Simulation summary

Within DFT (PBEsol), the ErCrO4(001) surface (I41/a, No. 88) (5.6 Å film) is found to have a mean nearest-neighbor separation of 1.773 Å, a film thickness measured between the outermost atomic centers of 4.597 Å and a shortest interatomic distance d_min of 1.653 Å. Within DFT (PBEsol), a thin (100)-oriented layer of YNiSiN (about 7 Å thick (on the ordered crystal's own axes), with Co for the outermost Ni) is found to have a mean nearest-neighbor separation of 2.008 Å, a z_max − z_min of the atomic positions of 5.800 Å and a d_NN between a substituted site and the rest of the film of 2.218 Å. The (100) surface of In2AlAs3 (C2) (18.9 Å film) was studied in HSE06 hybrid DFT, where its mean nearest-neighbor separation equals 2.517 Å, its film thickness measured between the outermost atomic centers equals 17.44 Å and its shortest interatomic distance d_min equals 2.427 Å. Within r2SCAN meta-GGA, the (001) surface of Ta2Al (I41/amd) (12.9 Å film) is found to have a mean nearest-neighbor separation of 2.809 Å, a film thickness measured between the outermost atomic centers of 10.86 Å and a shortest interatomic distance d_min of 2.808 Å.